Q: What does TASK on r²SCAN geometries give for InGaZnO4 (R3m) with Hf on 4% of the In sites (4.9×10²⁰ cm⁻³) (crystal with Ga and Zn in separate layers, periodic array of neutral dopants, at the undoped r2SCAN lattice, site symmetry 3m, no spin-orbit coupling) (remark: the same calculation in HSE06 missed its lab check; another form is close in energy, and other methods may prefer it)?
A: The conductivity effective mass along c (pristine host, rigid-band model, same electron density) is 0.376 m_0 and the m_opt,⊥c (undoped host, RBA, matched electron concentration) is 0.366 m_0.

Task: estimate the LAK on r²SCAN geometries result for InAlP₂:S (space group P-4m2) with S substituting 6.25% of P, [S_P] = 1.4×10²¹ cm⁻³ (ordered alloy, periodically repeated neutral dopants, lattice constants fixed at the undoped r2SCAN values, no SOC) (remark: the same calculation in HSE06 missed its lab check).
Answer: conductivity effective mass along c (pristine host, rigid-band model, same electron density) 0.409 m_0 and m_opt,⊥c (undoped host, RBA, matched electron concentration) 0.542 m_0

Q: What does TASK on r²SCAN geometries give for GaAlAs₂ (space group P-4m2) in which Mg replaces 6.25% of the Al atoms (6.8×10²⁰ cm⁻³) (ordered alloy, periodically repeated neutral dopants, lattice constants fixed at the undoped r2SCAN values, no SOC) (remark: the same calculation in HSE06 missed its lab check)?
A: The m*_opt along c (rigid-band model of the undoped host at the same hole density) is 0.475 m_0 and the Drude optical mass transverse to c for the rigid valence bands of the undoped host with the same number of holes is 0.480 m_0.

Q: What does TASK on r²SCAN+rVV10 geometries give for P_Se-substituted γ-InSe (R3m) at an P fraction of 3.12% on the Se site, 5.3×10²⁰ cm⁻³ (bulk layered, fixed cell of the undoped crystal (r2SCAN+rVV10), periodic neutral dopants, lower-half site (along z) with 3 In nearest neighbors, 3m site, SOC excluded) (remark: the same calculation in HSE06 missed its lab check; another form is close in energy, and other methods may prefer it)?
A: The m*_opt along c (rigid-band model of the undoped host at the same hole density) is 0.273 m_0 and the Drude optical mass transverse to c for the rigid valence bands of the undoped host with the same number of holes is 1.32 m_0.

Task: estimate the TASK on r²SCAN geometries result for Zn₂SnO₄ (P₄₁₂₂) with Ti at 1.5×10²¹ cm⁻³ on 6.25% of Zn sites (neutral impurity under periodic boundary conditions, site surrounded by 6 O, site-symmetry group 2, cell held at the undoped r2SCAN lattice, without spin-orbit coupling) (remark: the same calculation in HSE06 missed its lab check).
Answer: conductivity effective mass along c (pristine host, rigid-band model, same electron density) 0.482 m_0 and m_opt,⊥c (undoped host, RBA, matched electron concentration) 0.489 m_0

Q: What does LAK on r²SCAN geometries give for ZnO (P63mc) with Bi on 6.25% of the Zn sites (2.6×10²¹ cm⁻³) (periodic array of neutral dopants, at the undoped r2SCAN lattice, no spin-orbit coupling) (remark: the same calculation in HSE06 missed its lab check)?
A: The conductivity effective mass along c (pristine host, rigid-band model, same electron density) is 0.567 m_0 and the m_opt,⊥c (undoped host, RBA, matched electron concentration) is 0.586 m_0.

Task: estimate the TASK on r²SCAN geometries result for heavily doped InGaZnO₄ (R3m) in which 1.4×10²¹ yttrium atoms per cm³ replace 11.1% of the zinc atoms (crystalline, Ga and Zn in distinct layers, ordered neutral dopants, lattice constants fixed at pristine r2SCAN values, SOC neglected) (remark: the same calculation in HSE06 missed its lab check).
Answer: conductivity effective mass along c (pristine host, rigid-band model, same electron density) 0.557 m_0 and m_opt,⊥c (undoped host, RBA, matched electron concentration) 0.444 m_0

Q: What does HSE06 on r²SCAN geometries give for wz-CdS (P6_3mc) with 2.78% Cl substitution on the S sublattice, 5.5×10²⁰ cm⁻³ (neutral dopant repeated periodically, cell clamped at the dopant-free r2SCAN+rVV10 lattice, SO coupling ignored) (remark: this method missed its lab check)?
A: The conductivity effective mass along c (pristine host, rigid-band model, same electron density) is 0.338 m_0 and the m_opt,⊥c (undoped host, RBA, matched electron concentration) is 0.370 m_0.

Task: estimate the LAK on r²SCAN geometries result for GaAlAs₂ (space group P-4m2) in which S replaces 1.56% of the As atoms (3.4×10²⁰ cm⁻³) (ordered alloy, periodically repeated neutral dopants, lattice constants fixed at the undoped r2SCAN values, no SOC) (remark: the same calculation in HSE06 missed its lab check).
Answer: conductivity effective mass along c (pristine host, rigid-band model, same electron density) 0.362 m_0 and m_opt,⊥c (undoped host, RBA, matched electron concentration) 0.290 m_0

Q: What does r2SCAN meta-GGA give for Si₃Ge (space group P-4m2) in which As replaces 1.04% of the Si atoms (3.8×10²⁰ cm⁻³) (ordered alloy host, neutral dopants in a periodic supercell, site with 2 Si and 2 Ge neighbors, lattice fixed at undoped r2SCAN values, C2v site, without spin-orbit coupling) (remark: the same calculation in HSE06 missed its lab check; another form is close in energy, and other methods may prefer it)?
A: The conductivity effective mass along c (pristine host, rigid-band model, same electron density) is 0.362 m_0 and the m_opt,⊥c (undoped host, RBA, matched electron concentration) is 0.479 m_0.

Q: What does TASK on r²SCAN geometries give for GaN (hexagonal, P63mc) with 2.78% Zr occupancy on the Ga site (1.2×10²¹ cm⁻³) (periodically repeated neutral dopants, lattice constants fixed at the undoped r2SCAN values, no SOC) (remark: the same calculation in HSE06 missed its lab check)?
A: The conductivity effective mass along c (pristine host, rigid-band model, same electron density) is 0.409 m_0 and the m_opt,⊥c (undoped host, RBA, matched electron concentration) is 0.465 m_0.

Task: estimate the r²SCAN on r²SCAN+rVV10 geometries result for γ-InSe (R3m) with Zn on 3.12% of the In sites (5.3×10²⁰ cm⁻³) (bulk layered crystal, periodic array of neutral dopants, site beside 3 Se and 1 In (in its layer's lower half, along z), at the undoped r2SCAN+rVV10 lattice, site symmetry 3m, no spin-orbit coupling) (remark: the same calculation in HSE06 missed its lab check; another form is close in energy, and other methods may prefer it).
Answer: m*_opt along c (rigid-band model of the undoped host at the same hole density) 0.249 m_0 and Drude optical mass transverse to c for the rigid valence bands of the undoped host with the same number of holes 1.37 m_0

Q: What does TASK on r²SCAN geometries give for F-doped anatase TiO₂ (I41/amd) with 3.12% of the O sites substituted (1.8×10²¹ cm⁻³) (periodically repeated neutral dopants, lattice constants fixed at the undoped r2SCAN values, no SOC) (remark: the same calculation in HSE06 missed its lab check)?
A: The conductivity effective mass along c (pristine host, rigid-band model, same electron density) is 13.3 m_0 and the m_opt,⊥c (undoped host, RBA, matched electron concentration) is 0.774 m_0.

Q: What does HSE06 on r²SCAN geometries give for H-doped anatase TiO₂ (I41/amd) with 3.12% of the O sites substituted (1.8×10²¹ cm⁻³) (periodically repeated neutral dopants, lattice constants fixed at the undoped r2SCAN values, no SOC) (remark: this method missed its lab check)?
A: The conductivity effective mass along c (pristine host, rigid-band model, same electron density) is 10.8 m_0 and the m_opt,⊥c (undoped host, RBA, matched electron concentration) is 0.698 m_0.

Q: What does r2SCAN meta-GGA give for Zn₂SnO₄ (P₄₁₂₂) with W at 3.1×10²¹ cm⁻³ on 12.5% of Zn sites (neutral impurity under periodic boundary conditions, site surrounded by 6 O, site-symmetry group 2, cell held at the undoped r2SCAN lattice, without spin-orbit coupling) (remark: the same calculation in HSE06 missed its lab check)?
A: The conductivity effective mass along c (pristine host, rigid-band model, same electron density) is 0.580 m_0 and the m_opt,⊥c (undoped host, RBA, matched electron concentration) is 0.596 m_0.

Q: What does r2SCAN meta-GGA give for heavily doped InGaZnO₄ (R3m) in which 1.4×10²¹ bromine atoms per cm³ replace 2.78% of the oxygen atoms (Ga and Zn in separate layers, periodic neutral dopants, site beside 1 Ga and 3 Zn, undoped r2SCAN lattice, site symmetry m, no SOC) (remark: the same calculation in HSE06 missed its lab check)?
A: The conductivity effective mass along c (pristine host, rigid-band model, same electron density) is 0.519 m_0 and the m_opt,⊥c (undoped host, RBA, matched electron concentration) is 0.444 m_0.

Q: What does TASK on r²SCAN geometries give for tin-doped α-Ga₂O₃, R-3c, with Sn substituting for 1.56% of the Ga atoms (6.5×10²⁰ /cm³) (periodically repeated neutral dopants, lattice constants fixed at the undoped r2SCAN values, no SOC) (remark: the same calculation in HSE06 missed its lab check)?
A: The conductivity effective mass along c (pristine host, rigid-band model, same electron density) is 0.401 m_0 and the m_opt,⊥c (undoped host, RBA, matched electron concentration) is 0.382 m_0.